First-principles data

monoclinic BaCoTeO<sub>6</sub> in C2
functional: r2SCAN+U
Te 5p PDOS per atom integrated over occupied states: 1.2
tellurium 5p band centre (filled states only, valence band top at zero): -5.03 eV
O 2p PDOS per atom integrated over occupied states: 5.0
oxygen 2p band centre (filled states only, valence band top at zero): -2.34 eV

InVO2(SeO3)2 in Pm
functional: r2SCAN
In 5s PDOS per atom integrated over occupied states: 0.5
indium 5s band centre (filled states only, valence band top at zero): -5.61 eV
In 5p PDOS per atom integrated over occupied states: 0.8
indium 5p band centre (filled states only, valence band top at zero): -4.05 eV
V 3d PDOS per atom integrated over occupied states: 2.9
vanadium 3d band centre (filled states only, valence band top at zero): -3.17 eV

Mg6AgIn2 in C2/m
functional: r2SCAN
Ag 4d PDOS per atom integrated over occupied states: 9.9
barycentre of the filled part of the Ag 4d band referenced to the Fermi energy: -5.21 eV
In 5s PDOS per atom integrated over occupied states: 1.7
barycentre of the filled part of the In 5s band referenced to the Fermi energy: -5.75 eV
In 5p PDOS per atom integrated over occupied states: 3.5
barycentre of the filled part of the In 5p band referenced to the Fermi energy: -2.73 eV

tetragonal Sc<sub>5</sub>CuGa<sub>4</sub> in P4/mmm
functional: r2SCAN
Sc 3d PDOS per atom integrated over occupied states: 1.9
barycentre of the filled part of the Sc 3d band referenced to the Fermi energy: -1.91 eV
Cu 3d PDOS per atom integrated over occupied states: 9.7
barycentre of the filled part of the Cu 3d band referenced to the Fermi energy: -3.38 eV
Ga 4s PDOS per atom integrated over occupied states: 1.2
barycentre of the filled part of the Ga 4s band referenced to the Fermi energy: -6.68 eV

orthorhombic NbW<sub>2</sub>Mo<sub>3</sub> in Cmmm
functional: r2SCAN
Nb 4d PDOS per atom integrated over occupied states: 4.2
barycentre of the filled part of the Nb 4d band referenced to the Fermi energy: -2.65 eV
W 5d PDOS per atom integrated over occupied states: 4.9
barycentre of the filled part of the W 5d band referenced to the Fermi energy: -2.82 eV
Mo 4d PDOS per atom integrated over occupied states: 5.2
barycentre of the filled part of the Mo 4d band referenced to the Fermi energy: -2.77 eV

Ce2AuSi3 in P-6m2
functional: r2SCAN
Ce 5d PDOS per atom integrated over occupied states: 2.4
barycentre of the filled part of the Ce 5d band referenced to the Fermi energy: -2.29 eV
Ce 4f PDOS per atom integrated over occupied states: 1.1
barycentre of the filled part of the Ce 4f band referenced to the Fermi energy: -0.34 eV
Au 5d PDOS per atom integrated over occupied states: 9.4
barycentre of the filled part of the Au 5d band referenced to the Fermi energy: -5.48 eV

rhombohedral K<sub>3</sub>Ac<sub>3</sub>ZrS<sub>8</sub> in R-3m
functional: r2SCAN+rVV10
S 3p PDOS per atom integrated over occupied states: 4.8
sulfur 3p band centre (filled states only, valence band top at zero): -1.13 eV

monoclinic Y(CN<sub>2</sub>)F in P2<sub>1</sub>/m
functional: r2SCAN
Y 4d PDOS per atom integrated over occupied states: 1.2
yttrium 4d band centre (filled states only, valence band top at zero): -4.26 eV
C 2p PDOS per atom integrated over occupied states: 1.9
carbon 2p band centre (filled states only, valence band top at zero): -4.72 eV
N 2p PDOS per atom integrated over occupied states: 3.9
nitrogen 2p band centre (filled states only, valence band top at zero): -3.21 eV